AlAsSe$_{3}$ (space group C2/m, monoclinic), $\mathrm{I_{Se}}$ defect (next to 2 Al and 1 As), 1/18 substitution by rVV10 (remark: doubtful: it relaxed to a cell whose proportions differ from the given one's by over 8%) → substitution energy 0.2 eV
Ba$_{3}$SeO$_{6}$ (space group R$\bar{3}$, rhombohedral), $\mathrm{Cs_{Ba}}$ defect (6-fold site), 1/9 substitution by SevenNet-0+D3(BJ) (machine-learned potential) → substitution energy 3.8 eV
Zn$_{4}$Cd$_{2}$S$_{3}$Se$_{3}$ (space group Pmm2, orthorhombic), $\mathrm{As_{Se}}$ defect (site 2 of 3), 1/6 substitution by r2SCAN → substitution energy 2.1 eV
Ag4Mn3Te8 (space group R-3m), Al substituting for Mn, 1 in 6 by r2SCAN+rVV10 (remark: doubtful: it includes the strain energy of another functional's geometry) → substitution energy 0.0 eV
orthorhombic BeSiN$_{2}$ (space group Pna2$_{1}$, orthorhombic), $\mathrm{Rh_{Si}}$ defect, 1/8 substitution by PBEsol → substitution energy 7.4 eV
In$_{3}$AgSb$_{2}$Te$_{2}$ (space group P$\bar{4}$m2, tetragonal), $\mathrm{Cd_{In}}$ defect (next to 2 Sb and 2 Te), 1/12 substitution by HSE06 → substitution energy 0.6 eV
Cd4Al6O12Te (space group I-43m), Hg substituting for Al, 1 in 12 by r2SCAN → substitution energy 9.8 eV
Zr$_{4}$Mg$_{3}$ (space group P6$_{3}$/m, hexagonal), $\mathrm{Sn_{Mg}}$ defect, 1/12 substitution by PBEsol → substitution energy -1.2 eV
Al$_{3}$CuNi$_{3}$Pt (space group P4mm, tetragonal), $\mathrm{Ag_{Pt}}$ defect, 1/4 substitution by PET-OMat-S (machine-learned potential) → substitution energy 1.2 eV
Cu2ZnSiSe4 (space group I-42m), In substituting for Zn, 1 in 4 by rMS-RPBEl → substitution energy 1.2 eV
SbP$_{5}$ (space group Cm, monoclinic), $\mathrm{Ge_{P}}$ defect (site 2 of 5), 1/30 substitution by r2SCAN+D3(BJ)-ATM+SOC (remark: doubtful: it includes the strain energy of another functional's geometry) → substitution energy 0.0 eV
Sr$_{2}$GeSe$_{4}$ (space group Ama2, orthorhombic), $\mathrm{Bi_{Se}}$ defect (3-fold site), 1/16 substitution by PET-OMat-S (machine-learned potential) → substitution energy 2.3 eV
Cd2SeTe (space group P3m1), I substituting for Te, 1 in 9 by r2SCAN (remark: doubtful) → substitution energy 0.6 eV
Pd$_{9}$CoFe$_{2}$ (space group P4/mmm, tetragonal), $\mathrm{Pt_{Pd}}$ defect (site 1 of 4), 1/36 substitution by MACE-MPA-0 (machine-learned potential) → substitution energy -0.2 eV
BaCa2Mg (space group P4/mmm), Zn substituting for Mg, 1 in 8 by WC → substitution energy 0.0 eV
MnN (space group Fm$\bar{3}$m, cubic), $\mathrm{Cl_{N}}$ defect, 1/16 substitution by r2SCAN (remark: not the ground state; doubtful: it includes the strain energy of another functional's geometry) → substitution energy 2.7 eV